Simulation summary

Compound	Space group	System	Method	Remark	Lowest ω_opt(Γ) (< 0 if imaginary) [cm^-1]
VRuNiAu	Pmmm	on the lattice of VRuPtAu	r²SCAN	doubtful	49.77
ScTa5	No. 189	-	GGA-PBEsol	-	-51.17
Zn7S4TeSe2	No. 8	-	GGA-PBEsol	-	41.02
PdAg5	No. 65	(100) biaxial strain, ε = +1.6%	EAM (force field)	-	83.30
NbPt3	No. 221	(001) biaxial strain, ε = +1%	CHGNet 0.3.0 (machine-learned potential)	-	-30.02
Cs2KPdCl5F	No. 8	constrained to the Rb2KPdCl5F lattice	SevenNet-l3i5 (machine-learned potential)	-	40.38
TiAuZnAl	No. 216	-	GGA-PBEsol	-	102.2
Y2BiSbTe6	No. 6	-	SevenNet-0 (machine-learned potential)	-	27.17